First-principles data

Task: estimate the PBEsol on HSE06 geometries result for substitutional phosphorus on the silicon site next to substitutional vanadium on the silicon site in 4H-SiC (4H polytype, charge 0, spin 1, on the quasi-cubic site of Si and the quasi-cubic site of Si, about C1 symmetry, nucleus: Si with 4 C at 1.85 to 1.90 Å, 3.04 Å from the atom with the most spin).
Answer: spin-up minus spin-down electron count in the atom's Voronoi cell 0.011 electrons

Task: estimate the HSE06 result for Sc on Hf's site next to Ta on Hf's site in HfO2 (Pca21) (charge +1, spin 1/2, about C1 symmetry, nucleus: Hf with 7 O at 2.03 to 2.26 Å, 2.24 Å from the atom with the most spin) (remark: the electron may be partly the host's own).
Answer: spin-up minus spin-down electron count in the atom's Voronoi cell -0.010 electrons and d-orbital spin population in the atom's PAW sphere -0.010 electrons

Task: estimate the DD-PBE0 on HSE06 geometries result for Mo on In's site next to interstitial O in bixbyite In2O3 (Ia-3) (charge 0, spin 1/2, on the In site with 6 O at a mean 2.19 Å, about C1 symmetry, nucleus: Mo with 7 O at 1.80 to 2.38 Å, part of the defect and with the most spin).
Answer: spin-up minus spin-down electron count in the atom's Voronoi cell 0.828 electrons

Q: What does PBEsol on HSE06 geometries give for substitutional strontium on the hafnium site next to substitutional tungsten on the hafnium site in HfZrO₄ (Pc, #7) (polar orthorhombic phase, Hf and Zr in alternate (001) planes, charge -2, spin 1, about C1 symmetry, nucleus: W with 7 O at 2.00 to 2.20 Å, part of the defect and with the most spin)?
A: The spin-up minus spin-down electron count in the atom's Voronoi cell is 1.358 electrons.

Q: What does PBEsol on HSE06 geometries give for Cr on Sn's site in rutile SnO2 (P42/mnm) (charge +1, spin 1/2, about D2h symmetry, nucleus: Sn with 6 O at 2.05 to 2.15 Å, 3.69 Å from the atom with the most spin, mean of 4 alike) (remark: the ground state is unsure)?
A: The spin-up minus spin-down electron count in the atom's Voronoi cell is 0.001 electrons.

Q: What does DD-PBE0 on HSE06 geometries give for Y on La's site in hexagonal La2O3 (P-3m1) (charge -1, spin 1/2, about Cs symmetry, nucleus: Y with 7 O at 2.22 to 2.95 Å, part of the defect, 5.22 Å from the atom with the most spin) (remark: the defect's images may have set the spin's place)?
A: The spin-up minus spin-down electron count in the atom's Voronoi cell is 0.062 electrons.

Task: estimate the DD-PBE0 on HSE06 geometries result for a substitutional gold impurity next to a substitutional selenium impurity in Si (charge +1, spin 1, about C3v symmetry, nucleus: Si with 4 Si at 2.34 to 2.36 Å, 3.86 Å from the atom with the most spin, mean of 6 alike) (remark: the ground state is unsure).
Answer: spin-up minus spin-down electron count in the atom's Voronoi cell 0.043 electrons

Task: estimate the DD-PBE0 on HSE06 geometries result for substitutional silicon on the zirconium site next to substitutional titanium on the zirconium site in monoclinic ZrO₂ (charge +1, spin 1/2, about C1 symmetry, nucleus: Si with 4 O at 1.64 to 1.68 Å, part of the defect, 2.83 Å from the atom with the most spin) (remark: a lower, rearranged state exists).
Answer: spin-up minus spin-down electron count in the atom's Voronoi cell -0.004 electrons

Task: estimate the HSE06 result for Hf on Si's site next to Si on N's site in β-Si3N4 (P63/m) (charge 0, spin 1/2, on the N site with 3 Si at a mean 1.74 Å, about C1 symmetry, nucleus: Si with 1 N at 2.03 Å and 2 Si at 2.34 to 2.35 Å, part of the defect and with the most spin).
Answer: spin-up minus spin-down electron count in the atom's Voronoi cell 0.419 electrons, s-projected spin magnetization within the atom's PAW sphere 0.014 electrons, Np↑ − Np↓ in the atom's PAW sphere 0.162 electrons and d-orbital spin population in the atom's PAW sphere 0.003 electrons

Task: estimate the PBEsol on HSE06 geometries result for substitutional aluminum on the yttrium site in cubic Y₂O₃ (Ia-3, #206) (charge +2, spin 1, on the Y site with 6 O at a mean 2.28 Å, about C2 symmetry, nucleus: Y with 6 O at 2.24 to 2.37 Å, 4.96 Å from the atom with the most spin, mean of 2 alike).
Answer: spin-up minus spin-down electron count in the atom's Voronoi cell 0.002 electrons

Q: What does PBEsol on HSE06 geometries give for substitutional gallium on the silicon site next to substitutional magnesium on the silicon site in alpha-quartz SiO₂ (charge 0, spin 1/2, about C1 symmetry, nucleus: Si with 4 O at 1.56 to 1.66 Å, 4.26 Å from the atom with the most spin)?
A: The spin-up minus spin-down electron count in the atom's Voronoi cell is 0.000 electrons.

Q: What does DD-PBE0 on HSE06 geometries give for substitutional tin on the germanium site next to the hydrogen interstitial in zinc blende SiGe (F-43m, #216) (an ordered alloy, charge 0, spin 1/2, about C3v symmetry, nucleus: Ge with 4 Si at 2.39 to 2.41 Å and 1 H at 2.74 Å, 3.88 Å from the atom with the most spin, mean of 3 alike) (remark: this charge is never the stable one; sensitive to the k-mesh)?
A: The spin-up minus spin-down electron count in the atom's Voronoi cell is 0.026 electrons.